First-principles data

C on Si's site near the interface of nitrided SiO2 on the polar faces of 4H-SiC, 1.1 Å into the 4H-SiC from interface 2, the C face, (000-1), of 4H-SiC against nitrided SiO2, at a site bonded to 2 C + 2 N / HSE06 (remark: one site in one model; its rebonding leaves an atom further out short of a bond) / net spin moment (charge state +2) 0.00 μB / length of the C atom's shortest bond, to N (charge state +2) 1.250 Å / intrinsic atomic orbital (IAO) charge of the C atom (charge state +2) 0.22 e
BN [F-43m], Mg on B's site next to Mg on B's site, charge 0, spin 1, about C2v symmetry, nucleus: Mg with 4 N at 1.81 to 1.86 Å, part of the defect, 1.86 Å from the atom with the most spin, mean of 2 alike / HSE06 (remark: probably depends on the cell's size; the isotropic part lacks core polarization) / principal ²⁵Mg hyperfine value (smallest in size) 3.96 MHz / principal ²⁵Mg hyperfine value (middle in size) 5.65 MHz / principal ²⁵Mg hyperfine value (largest in size) 6.44 MHz
GaN(10-10):NH<sub>2</sub>,H (one NH<sub>2</sub> per top Ga, one H per top N) + 4.1 HF nm⁻², removal of one surface atom as NH3(g), 0.99 nm² cell / RPBE//r2SCAN+rVV10 (remark: not checked against measurements; an upper bound) / removal energy (at the easiest site found, with any ligands taken from the surface) 0.02 eV
polar Pca2₁ phase of Hf<sub>0.5</sub>Zr<sub>0.5</sub>O<sub>2</sub> with 3.12 cat.% Ba and compensating vacancies on 1.56% of O sites, (111) film at -1% biaxial strain, one quasi-random Zr16Hf15BaO63 cell, uniform polarization reversal with the polar and spacer layers swapping roles / r2SCAN+rVV10 / mean travel of the anions relative to the cations 0.549 Å / effective charge of an anion over its travel -1.96 e
fluorinated α-Al<sub>2</sub>O<sub>3</sub>(0001) (5.1 nm⁻² terminal F, 5.1 nm⁻² bridging F), etch step *AlF2 + *O + HF(g) + H2O(g) → *AlF2-F + *O-H + H2O(g) (HF splitting its H-F bond over AlF2 and O, with H2O as the proton's relay), 1.37 nm² cell / rev-vdW-DF2//r2SCAN+rVV10 (remark: not checked against measurements; other bonds change too; the product isn't quite the equation's) / reaction energy (from the separated reactants to the separated products) -0.30 eV / reaction energy (from the separated reactants to the adsorbed products, before desorption) -1.39 eV
heavily doped InGaZnO<sub>4</sub> (R3m) in which 1.4×10²¹ arsenic atoms per cm³ replace 11.1% of the indium atoms, crystal with Ga and Zn in separate layers, periodic array of neutral dopants, at the undoped r2SCAN lattice, site symmetry m, no spin-orbit coupling / TASK on r2SCAN geometries (remark: not checked against measurements; another form is close in energy, and other methods may prefer it) / calculated gap between the doped cell's filled and empty bands (at the sampled k-points) 2.056 eV
reaction Ru(dmpd)2* + O* → Ru(CH3C(CH)CHC(CH2)CH3)(dmpd)* + OH* on Ru(0001) precovered with 5.0 O per nm², 1.59 nm² cell, dmpd: 2,4-dimethylpentadienyl / harmonic transition-state theory on r2SCAN+rVV10//rev-vdW-DF2 (remark: the same calculation in rev-vdW-DF2 missed its lab check on clean surfaces' barriers; may be too fast, as any rise to the separated fragments isn't counted) / log10 of the forward rate constant in s⁻¹ (200 °C, per site at unit coverages) 0.9 / log10 of the forward rate constant in s⁻¹ (300 °C, per site at unit coverages) 3.0 / log10 of the forward rate constant in s⁻¹ (400 °C, per site at unit coverages) 4.5
excess oxygen atom in a-Ti<sub>35</sub>Al<sub>15</sub>N<sub>50</sub>, mean over cells, without zero-point energy / PBEsol on rescaled r2SCAN geometries (remark: not checked against measurements; the glass itself settled at a saddle, which makes this unsure; one hop may have a higher saddle; leaves out a cell with no converged saddle; for H in metallic glasses such barriers are mostly above the measured ones; a learned potential made the glass) / activation energy of permeation (per atom, from triplet O2 gas) -1.75 eV